DFT-HSE06 predicts that the Bi_{Zn} defect (site 3 of 3) in α-Zn3P2 (substitution level 1/24) has a calculated highest occupied to lowest unoccupied eigenvalue gap of 0.000 eV.
BEEF-vdW gives the neutral v_{Sn} defect in PbCdSn2Se4 in Pmmm, no. 47 (32 atoms per supercell) a calculated highest occupied to lowest unoccupied eigenvalue gap of 0.000 eV.
HSE12s predicts that the Sb_{Sn} defect (next to 6 S) in Sn3PtS7Se in Cm, no. 8 (substitution level 1/6) has a calculated highest occupied to lowest unoccupied eigenvalue gap of 0.000 eV.
DFT-PBEsol gives Cu2HgGeS3Se in Cm, no. 8 a calculated highest occupied to lowest unoccupied eigenvalue gap of 0.052 eV.
DD-RSH-CAM gives the Fe_{Si} defect in ZnIn2SiO6 in R-3, no. 148 (substitution level 1/4) a calculated highest occupied to lowest unoccupied eigenvalue gap of 4.066 eV, a net spin magnetic moment per cell of 2 Bohr magnetons and a maximum local spin moment of 2.495 Bohr magnetons.
B3PW91 predicts that the Ce_{Sr} defect in SrO2 in Cmcm, no. 63 (substitution level 1/12) has a calculated highest occupied to lowest unoccupied eigenvalue gap of 2.788 eV, a net spin magnetic moment per cell of 2 Bohr magnetons and a maximum local spin moment of 0.594 Bohr magnetons.
r2SCANh gives the S_{O} defect (site 5 of 7) in β-BaV2P4O14 (substitution level 1/28) a calculated highest occupied to lowest unoccupied eigenvalue gap of 2.015 eV, a net spin magnetic moment per cell of 8 Bohr magnetons and a maximum local spin moment of 1.651 Bohr magnetons.
BLYP+D3(BJ)-ATM predicts that the Te_{Mg} defect in MgGeO3 ilmenite (substitution level 1/8) has a calculated highest occupied to lowest unoccupied eigenvalue gap of 0.588 eV.